Calculated properties

At the DFT-r2SCAN level, La₅Co₆ (Cmmm, no. 65) shows an average Bader charge of La of 1.16 e and an average Bader charge of Co of -0.97 e.
According to r2SCAN+rVV10, Ga₄SiSe₇ (Pc, no. 7) has an average Bader charge of Ga of 1.06 e, an average Bader charge of Si of 0.89 e and an average Bader charge of Se of -0.73 e.
According to DFT-r2SCAN, HfZrTiNi₃PdAs₄ (Pm, no. 6) has an average Bader charge of Hf of 1.72 e, an average Bader charge of Zr of 1.58 e, an average Bader charge of Ti of 1.43 e, an average Bader charge of Ni of -0.17 e, an average Bader charge of Pd of -0.49 e and an average Bader charge of As of -0.93 e.
According to DFT-r2SCAN, VCrNi₆ (Amm2, no. 38) has an average Bader charge of V of 1.06 e, an average Bader charge of Cr of 0.68 e and an average Bader charge of Ni of -0.29 e.
According to DFT-r2SCAN, LiTlZrF₆ (P3̄1c, no. 163) has an average Bader charge of Li of 0.92 e, an average Bader charge of Tl of 0.93 e, an average Bader charge of Zr of 2.86 e and an average Bader charge of F of -0.79 e.
According to DFT-r2SCAN, Pu (P63/mmc) has an average Bader charge of Pu of 0.00 e.
At the r2SCAN+rVV10 level, Sr2IrP (P21/m) shows an average Bader charge of Sr of 1.32 e, an average Bader charge of Ir of -1.50 e and an average Bader charge of P of -1.13 e.
According to r2SCAN+rVV10, C14H8Fe2N2O8Se2 (P21) has an average Bader charge of N of -0.49 e, an average Bader charge of H of 0.10 e, an average Bader charge of Fe of 0.73 e, an average Bader charge of C of 0.51 e, an average Bader charge of O of -1.03 e and an average Bader charge of Se of -0.11 e.
At the DFT-r2SCAN level, ZrZn2Ga3 (Cmmm) shows an average Bader charge of Zr of 1.27 e, an average Bader charge of Zn of -0.07 e and an average Bader charge of Ga of -0.38 e.
At the DFT-r2SCAN level, CaRhGa₅ (P4/mmm, no. 123) shows an average Bader charge of Ca of 1.25 e, an average Bader charge of Rh of -1.07 e and an average Bader charge of Ga of -0.04 e.
At the r2SCAN+U level, Ca₄FeO₅ (C2/m, no. 12) shows an average Bader charge of Ca of 1.52 e, an average Bader charge of Fe of 1.36 e and an average Bader charge of O of -1.49 e.
At the DFT-r2SCAN level, LaZn3Ga2 (C2/m) shows an average Bader charge of La of 1.43 e, an average Bader charge of Zn of -0.11 e and an average Bader charge of Ga of -0.56 e.
According to r2SCAN+U+rVV10, TiOCl (Pmmn, no. 59) has an average Bader charge of Ti of 2.01 e, an average Bader charge of O of -1.34 e and an average Bader charge of Cl of -0.67 e.
According to r2SCAN+U+rVV10, Cs₂CrCl₄ (I4/mmm, no. 139) has an average Bader charge of Cs of 0.86 e, an average Bader charge of Cr of 1.39 e and an average Bader charge of Cl of -0.78 e.
According to DFT-r2SCAN, Mn₉Au₃₁ (P4/m, no. 83) has an average Bader charge of Mn of 1.08 e and an average Bader charge of Au of -0.31 e.
According to r2SCAN+U, Fe₂Cr(PO₄)₃ (R3̄c, no. 167) has an average Bader charge of Fe of 2.04 e, an average Bader charge of Cr of 2.00 e, an average Bader charge of P of 3.90 e and an average Bader charge of O of -1.48 e.